First-principles data

Crystal, Symmetry, Case, Theory, Remark, Surface energy γ [J/m²]
rhodium metal(001) slab, -, 5.7 Å film, PET-MAD-S 1.6 (machine-learned potential), -, 2.60
CoNiB, Ima2, "(010) surface, 7.5 Å film", PET-OMat-S (machine-learned potential), -, 2.87
Rb2LiFeF6(11-20) slab, P-3m1, 6.1 Å film, PBE, -, 0.18
AgRu, P-6m2, "(11-20) surface, 4.0 Å film", RPBE, doubtful: it includes the strain energy of another functional's geometry, 1.28